crystal & symmetry & system & functional & energy of formation [eV per atom] \\
\hline
TiNbCoNiCu2 & P-3m1, no. 164 & m/n superlattice, m = 2, n = 2 & BEEF-vdW & -0.05 \\